Crystal & System & Functional & Remark & E$_{f}$ [CH$_{4}$(g)/NH$_{3}$(g)/H$_{2}$(g) reference] [eV] & ΔE$_{ads}$ relative to the clean surface (positive = weaker adsorption) [eV] \\
\hline
CN on Ru/Si-terminated RuSi(110) (CsCl type) with 14.4 Si/nm² precoverage & slab area 0.97 × 10⁻¹⁴ cm² per cell & optB88-vdW//rev-vdW-DF2 & the same calculation in rev-vdW-DF2 missed its lab check on clean surfaces; the surface itself rearranges; an adsorbed state may be short-lived & 2.39 & -0.15 \\